At the r2SCAN ΔSCF on r2SCAN+rVV10 geometries level, a surface Si atom (bonded to 3 Si, and to N of the adsorbate; 0.4 Å below the adsorbate-free surface's top heavy atom; one of 2 alike) beside intact adsorbed Ti(NMe2)4 on bare Si(100), with buckled dimers (p(2×2)) (coverage 0.85 per nm²) (remark: its lab check passed, but had no case like this; partly dissociated, with a bond stretched by over 18%) shows a BE(Si 2p3/2) relative to E_vac of the surface prior to adsorption (single-line experimental calibration) of 104.69 eV, a Si 2p3/2 core-level shift with respect to the substrate line of 0.45 eV, an initial-state contribution to the Si 2p3/2 core-level shift relative to the substrate peak of 0.32 eV and a relaxation contribution to the Si 2p3/2 chemical shift with respect to the substrate peak of 0.13 eV.